HfIr5Al4 (P4/mmm) was studied in PET-OMat-S (machine-learned potential) (remark: without LO-TO splitting), where its highest phonon wavenumber at q = 0 (without LO–TO splitting) equals 424 cm-1.
Within PET-OMat-S (machine-learned potential), Au2AgZn (P4/mmm) (remark: without LO-TO splitting) is found to have a highest phonon wavenumber at q = 0 (without LO–TO splitting) of 160 cm-1.
Within PET-MAD-S 1.6 (machine-learned potential), BaCrO$_4$ (Cmcm) (remark: without LO-TO splitting) is found to have a highest phonon wavenumber at q = 0 (without LO–TO splitting) of 915 cm-1.
HfCo$_4$Ge$_6$ (I$\bar{4}$2m) was studied in PET-OMat-S (machine-learned potential) (remark: without LO-TO splitting), where its highest phonon wavenumber at q = 0 (without LO–TO splitting) equals 324 cm-1.
Ti$_3$CuGa$_3$ (C2/m) was studied in PBEsol (remark: without LO-TO splitting), where its highest phonon wavenumber at q = 0 (without LO–TO splitting) equals 308 cm-1.
Cr$_3$Rh$_7$ (C2/m) was studied in MACE-MPA-0 (machine-learned potential) (remark: not the ground state; without LO-TO splitting), where its highest phonon wavenumber at q = 0 (without LO–TO splitting) equals 217 cm-1.
InAl$_3$As$_2$Sb$_2$ (R3m) was studied in PBEsol (remark: without LO-TO splitting), where its highest phonon wavenumber at q = 0 (without LO–TO splitting) equals 359 cm-1.
TaAu$_4$ (I4/mmm) was studied in PET-MAD-S 1.6 (machine-learned potential) (remark: without LO-TO splitting), where its highest phonon wavenumber at q = 0 (without LO–TO splitting) equals 158 cm-1.
Ba$_2$Au$_2$SnAs (P$\bar{6}$m2) was studied in MACE-MPA-0 (machine-learned potential) (remark: without LO-TO splitting), where its highest phonon wavenumber at q = 0 (without LO–TO splitting) equals 141 cm-1.
Au$_5$In (P2/m) was studied in PBEsol (remark: without LO-TO splitting), where its highest phonon wavenumber at q = 0 (without LO–TO splitting) equals 142 cm-1.
Within PBEsol, Zr2ZnIn (P4/mmm) (remark: without LO-TO splitting) is found to have a highest phonon wavenumber at q = 0 (without LO–TO splitting) of 204 cm-1.
Within PBEsol, Ti$_6$C$_2$N (P4$_2$/mnm) (remark: without LO-TO splitting) is found to have a highest phonon wavenumber at q = 0 (without LO–TO splitting) of 702 cm-1.
Pd$_2$Ag$_2$Al (I4/mmm) was studied in PBEsol (remark: without LO-TO splitting), where its highest phonon wavenumber at q = 0 (without LO–TO splitting) equals 337 cm-1.
Zn$_2$ZrF$_8$ (C2/m) was studied in PET-MAD-S 1.6 (machine-learned potential) (remark: without LO-TO splitting), where its highest phonon wavenumber at q = 0 (without LO–TO splitting) equals 623 cm-1.
Within PBEsol, Pt$_6$Ni$_5$Zn (Immm) (remark: without LO-TO splitting) is found to have a highest phonon wavenumber at q = 0 (without LO–TO splitting) of 246 cm-1.
RuFeP$_4$ (P2/m) was studied in PBEsol (remark: without LO-TO splitting), where its highest phonon wavenumber at q = 0 (without LO–TO splitting) equals 500 cm-1.
Within PBEsol, CaZnPH (P6$_3$mc) (remark: without LO-TO splitting) is found to have a highest phonon wavenumber at q = 0 (without LO–TO splitting) of 1393 cm-1.
Within PET-MAD-S 1.6 (machine-learned potential), LaZrCu (Cmcm) (remark: without LO-TO splitting) is found to have a highest phonon wavenumber at q = 0 (without LO–TO splitting) of 179 cm-1.
ZrFeSb (P63mc) was studied in PBEsol (remark: without LO-TO splitting), where its highest phonon wavenumber at q = 0 (without LO–TO splitting) equals 237 cm-1.
Pd$_6$Ge$_2$As (P$\bar{6}$2m) was studied in PBEsol (remark: without LO-TO splitting), where its highest phonon wavenumber at q = 0 (without LO–TO splitting) equals 234 cm-1.
Y$_2$IrSi$_2$ (P4/mbm) was studied in PBEsol (remark: without LO-TO splitting), where its highest phonon wavenumber at q = 0 (without LO–TO splitting) equals 407 cm-1.
Within PBEsol, ScCu$_3$Ga$_2$ (P6$_3$/mmc) (remark: without LO-TO splitting) is found to have a highest phonon wavenumber at q = 0 (without LO–TO splitting) of 237 cm-1.
Within MACE-MPA-0 (machine-learned potential), Ir$_3$Co$_4$ (R3m) (remark: without LO-TO splitting) is found to have a highest phonon wavenumber at q = 0 (without LO–TO splitting) of 229 cm-1.
Within SevenNet-l3i5 (machine-learned potential), LaMnSbO6 (P312) (remark: without LO-TO splitting) is found to have a highest phonon wavenumber at q = 0 (without LO–TO splitting) of 641 cm-1.
Ti$_4$WCo$_3$ (P4/mmm) was studied in MACE-MPA-0 (machine-learned potential) (remark: without LO-TO splitting), where its highest phonon wavenumber at q = 0 (without LO–TO splitting) equals 312 cm-1.
Within PET-MAD-S 1.6 (machine-learned potential), La$_2$NSeF (C2/m) (remark: without LO-TO splitting) is found to have a highest phonon wavenumber at q = 0 (without LO–TO splitting) of 499 cm-1.
Within MACE-MPA-0+D3(BJ) (machine-learned potential), LiNbIrAl (F-43m) (remark: without LO-TO splitting) is found to have a highest phonon wavenumber at q = 0 (without LO–TO splitting) of 468 cm-1.
ScInN2 (Pmma) was studied in MACE-MPA-0 (machine-learned potential) (remark: without LO-TO splitting), where its highest phonon wavenumber at q = 0 (without LO–TO splitting) equals 538 cm-1.
Within PET-OMat-S (machine-learned potential), CoPd$_5$ (Cmmm) (remark: without LO-TO splitting) is found to have a highest phonon wavenumber at q = 0 (without LO–TO splitting) of 211 cm-1.
Within PBEsol, GaAl$_4$N$_2$P$_3$ (I$\bar{4}$m2) (remark: without LO-TO splitting) is found to have a highest phonon wavenumber at q = 0 (without LO–TO splitting) of 579 cm-1.
WPd12 (Im-3) was studied in PET-MAD-S 1.6 (machine-learned potential) (remark: without LO-TO splitting), where its highest phonon wavenumber at q = 0 (without LO–TO splitting) equals 222 cm-1.
Within PBEsol, IrRh$_3$Cu$_3$ (P6$_3$/m) (remark: without LO-TO splitting) is found to have a highest phonon wavenumber at q = 0 (without LO–TO splitting) of 247 cm-1.